Q: What does r²SCAN give for the (100) ZrMoN surface [P4/nmm] (8.0 Å film)?
A: The DOS within ~0.2 eV of E_F is 0.652 states/eV per atom.

Task: estimate the r²SCAN result for Cs2MgCrH6 [P-3m1].
Answer: net spin moment 0.2 μB/atom

Q: What does HSE give for Ti6C3SO [C2]?
A: The formation energy from the elements is -1.4 eV per atom.

Task: estimate the r²SCAN result for K₃HfTa₂O₉ [P3̄m1].
Answer: a 5.719 angstrom and unit-cell parameter c 7.009 angstrom

Q: What does r²SCAN+SOC give for MoIr₂Al [P4/mmm]?
A: The calculated band-gap energy is 0.0 eV.

Q: What does LAK give for ScAgHfSe₄ [Imma] (remark: doubtful: it includes the strain energy of another functional's geometry)?
A: The formation energy from the elements is -1.4 eV per atom.

Task: estimate the optB88-vdW result for HfZrN [P3m1].
Answer: DOS within ~0.4 eV of E_F 0.752 states/eV per atom

Q: What does GAM give for the (001) Ga₂Al surface [P4/mmm] (18.4 Å film) (remark: doubtful)?
A: The work function φ is 4.1 eV.